Simulation summary

C (No. 227), substitutional mercury impurity (HgC), charge -1, spin 1/2, about C3v symmetry, nucleus: C with 4 C at 1.54 to 1.57 Å, 4.7 Å from the atom with the most spin, mean of 3 alike | DD-PBE0 on HSE06 geometries | ¹³C Fermi contact term a: 7.74 MHz | b(¹³C) (where A∥ = a + 2b): 0.63 MHz | net spin within the atom's Voronoi cell: 0.006 electrons
4H-SiC, substitutional technetium impurity at the silicon site (TcSi), 4H polytype, charge +1, spin 1, on the quasi-cubic site of Si, about C3v symmetry, nucleus: C with 4 Si at 1.87 to 1.89 Å, 4.38 Å from the atom with the most spin, mean of 6 alike | DD-PBE0 on HSE06 geometries | ¹³C Fermi contact term a: 1.04 MHz | b(¹³C) (where A∥ = a + 2b): 0.38 MHz | net spin within the atom's Voronoi cell: 0.004 electrons